Calculated properties

Within PBEsol on HSE06 geometries, the complex formed by beryllium on the gallium site and titanium on the gallium site in beta-gallium(III) oxide [#12] (charge +1, spin 1/2, on the Ga site with 4 O at a mean 1.84 Å and the Ga site with 6 O at a mean 2.00 Å, about Cs symmetry, nucleus: Ga with 6 O at 1.94 to 2.10 Å, 4.18 Å from the atom with the most spin, mean of 2 alike) (remark: the isotropic part lacks core polarization) is found to have an isotropic ⁶⁹Ga hyperfine coupling a of -9.41 MHz and an axial ⁶⁹Ga hyperfine coupling b (A∥ = a + 2b) of 0.19 MHz.
The complex formed by zinc on the gallium site and a nitrogen vacancy in gallium nitride (GaN) (charge +1, spin 1/2, about Cs symmetry, nucleus: Ga with 4 N at 1.93 to 1.98 Å, 3.08 Å from the atom with the most spin, mean of 2 alike) was studied in DD-PBE0 on HSE06 geometries (remark: this charge is never the stable one; rough, as it's sensitive to the k-mesh; the isotropic part lacks core polarization), where its isotropic ⁶⁹Ga hyperfine coupling a equals 31.0 MHz and its axial ⁶⁹Ga hyperfine coupling b (A∥ = a + 2b) equals 1.88 MHz.